Simulation summary

Q: What does scalar-relativistic MP2 give for a single gas-phase pair of neutral C and Cu atoms (lowest state identified, atoms colliding head-on, vs. initial relative kinetic energy) (remark: not checked against measurements)?
A: The r_min(E = 1000 eV) is 0.3475 Å and the r_min(E = 3000 eV) is 0.2144 Å.

Task: estimate the rev-vdW-DF2 result for the dissociation of adsorbed WO(OH) into adsorbed WO and OH on the Si-terminated (112) surface of tetragonal WSi2 (remark: this method puts whole depositions too far uphill).
Answer: surface reaction energy ΔE, each adsorbate in its own cell -0.26 eV

Task: estimate the PBEsol on rescaled r2SCAN geometries result for a freestanding nanowire (growth direction [100], diameter 1.32 nm) of cubic Nb [No. 229] (25 atoms per unit cell, T = 300 K, transport along the wire axis) (remark: not checked against measurements; functionals differ widely on its moments; the k-mesh may miscount a channel).
Answer: G_ball (ΔE_F = -0.2 eV) 23.9 G₀, G_ball (ΔE_F = -0.1 eV) 28.5 G₀, G_ball (ΔE_F = +0.1 eV) 26.5 G₀ and G_ball (ΔE_F = +0.2 eV) 24.4 G₀

Task: estimate the transition-state theory on optB88-vdW//r2SCAN+rVV10 result for the reaction O-H* + LaCp3 → O-La(C5H5)2* + CpH (LaCp3 = tris(cyclopentadienyl)lanthanum) on amorphous SiO2 film surface with an areal OH density of 4.1/nm² (1.45 nm² supercell, gas pressure 10 Pa) (remark: r2SCAN+rVV10 missed its lab check on sticking probabilities; one patch of a glass that a learned potential made; the slab has a lower form).
Answer: log10(net TOF / s⁻¹) at 150 °C, without competing reactions 4.1, log10(net TOF / s⁻¹) at 250 °C, without competing reactions 4.1, log10(net TOF / s⁻¹) at 350 °C, without competing reactions 4.1 and log10(net TOF / s⁻¹) at 450 °C, without competing reactions 4.0

Q: What does ωB97M-V/SMD//B3LYP-D4 give for the silicon nitride cluster model Si(NHSiH3)2F-NHSiH3 in the second intermediate state of its H3PO4-facilitated Si–N hydrolysis in water (3 further explicit waters, etchant at 1 mol/L, associative path; at this point: adduct)?
A: The Si(central)–N(leaving) Wiberg index is 0.81, the net atomic charge of the silicon centre from intrinsic atomic orbitals is 1.79 e, the charge of the departing N atom in the intrinsic atomic orbital basis is -1.17 e and the WBI of the newly formed Si–O bond is 0.47.

Task: estimate the HSE06-D3(BJ)//r2SCAN+rVV10 result for the reaction H* + H* → H2(g) (recombinative desorption) at neighbouring atoms of two dimers in one row (Si-H and Si-H) on Si(001)-2×1 surface with a single subsurface C atom beneath the reactive site, otherwise clean (surface cell area 2.36 nm²) (remark: r2SCAN+rVV10 missed its lab check on barriers; a bare dimer is flat rather than buckled in some state; a state with two lone dangling bonds may have a lower, spin-polarized form).
Answer: activation energy 2.72 eV and energy barrier of the reverse surface reaction, from adsorbed products 0.52 eV

Task: estimate the HSE06 hybrid DFT result for Ti in an interstitial position in diamond cubic Si [No. 227] (remark: a lower state may be missing; this method missed its lab check).
Answer: q_min (lowest stable charge state) 0.00 e

Q: What does r2SCAN+rVV10 give for the reaction P=O + NH3 → P(NH2)-OH of one molecule with one P=O bond in PSG with a cation fraction P/(P + Si) of 1/9 (model Si32P4O74) (at one 1.46 Å bond picked as typical, with the attacked P bonded to O at 1.46, O at 1.55, O at 1.57 and O at 1.57 Å, and the double bond's O to 1 P, at the transition state) (remark: the glass is a bond-switching model)?
A: The magnitude of the imaginary frequency with all other glass atoms fixed is 1126 cm^-1, the distance from the attacked P to the double bond's O is 1.56 Å, the separation between the P under attack and the incoming molecule's N is 1.91 Å, the distance between the N of the molecule and the transferred H is 1.38 Å and the distance from the double bond's O to the transferred H is 1.15 Å.

Task: estimate the r2SCAN meta-GGA result for PdAl [P213] (remark: not checked against measurements).
Answer: unbound Schottky defect formation energy per f.u. 3.44 eV, formation energy of a well-separated antisite pair 3.14 eV, Pd Frenkel defect formation energy per pair, non-interacting limit 5.06 eV and Al Frenkel defect formation energy per pair, non-interacting limit 5.54 eV

Q: What does DD-RSH-CAM give for In on the Al site in monoclinic Al7BN8 [No. 8] (ordered compound, not a random alloy, Wyckoff site 4b, 4 × N at d_avg = 1.90 Å) (remark: a charge may not be stable)?
A: The most positive thermodynamically stable charge state is 4 e.

Task: estimate the ωB97M-V//ωB97X-D3(BJ) result for the reaction TaH2F3⁺(g, rearranged) → TaH2F2⁺(g) + F(g) (remark: not checked against measurements).
Answer: reaction energy for dissociation at 0 K 4.79 eV

Task: estimate the DFT (PBEsol) result for Sr-doped antipolar orthorhombic Pbca ZrO2 with 6.25% Sr on the cation sites and 3.12% charge-compensating O vacancies on the O sites (0 GPa, Zr30Sr2O62 quasirandom supercell, single configuration) (remark: not checked against measurements).
Answer: energy relative to the polar orthorhombic Pca2_1 phase -19.5 meV per formula unit